compound & symmetry & system & method & remark & theoretical lowest direct bandgap [eV] \\
\hline
AlBiSb$_{2}$Te$_{6}$ & R3m, rhombohedral & +2.4% biaxial strain in the (0001) plane, other dimensions held & rev-vdW-DF2 & doubtful: the gap is so narrow that the bands may be crossed or inverted & 0.350 \\
Ga2Al2SbAs3 & Amm2 & - & BLYP+D3(BJ) & - & 0.434 \\